First-principles data

With r2SCAN+rVV10, we obtain for α-In2Se3-prototype monolayer AlGaS2Se (top to bottom S-Ga-Se-Al-S) (polar form: 4-fold metal down, uniform switching, fixed cell, starting 4-fold down and 6-fold up, s = path length over all atoms) (remark: not checked against measurements) a Δz of the middle anion above the metals' average at s = 4.58 Å of -0.36 Å.